Calculated properties

Within r2SCAN meta-GGA, Sb₂SiTa₄ (I4/mcm, no. 140) is found to have an average volume per atom of 18.9 Å^3/atom.